DFT results

Q: What does PBEsol give for a (11-20) slab of Ga2CO (R3m) (9.9 Å thin film)?
A: The average distance from each atom to its closest neighbor is 1.909 angstrom, the extent of the slab's atomic coordinates along the surface normal is 8.775 angstrom and the minimum distance between any two atoms is 1.823 angstrom.

Task: estimate the PBE+D3(BJ) result for a sheet of VSnS2Se2 (C2/m) (2 layers).
Answer: average distance from each atom to its closest neighbor 2.457 angstrom, out-of-plane distance between the outermost atoms 9.137 angstrom and average spacing between adjacent layers 5.829 angstrom

Q: What does r2SCAN give for a (11-20) slab of Ba2N (R-3m) (5.9 Å thin film)?
A: The average distance from each atom to its closest neighbor is 2.480 angstrom, the extent of the slab's atomic coordinates along the surface normal is 4.227 angstrom and the minimum distance between any two atoms is 2.400 angstrom.

Task: estimate the PBE result for a (0 1 0) slab of K2Au2GeSe4 (Fddd) (7.0 Å thin film).
Answer: average distance from each atom to its closest neighbor 2.612 angstrom, extent of the slab's atomic coordinates along the surface normal 6.167 angstrom and minimum distance between any two atoms 2.400 angstrom